| compound | symmetry | theory | elastic constant C44 [GPa] | Poisson's ratio (Hill average) | longitudinal speed of sound in a polycrystal [km/s] | transverse speed of sound in a polycrystal [km/s] | elastic Debye temperature [K] |
|---|---|---|---|---|---|---|---|
| trigonal Hg4Zn2S3Se3 | P3m1 | MACE-MPA-0 (machine-learned potential) | 12.76 | 0.356 | 3.145 | 1.487 | 167.1 |